| Formula | Symmetry | Case | Method | net magnetization [μ_B/atom] |
|---|---|---|---|---|
| SrV₂C₂ | P4mm | FM | PBE | 0.1 |
| TaZr2TiO8 | C2/m | - | PBE | 0.1 |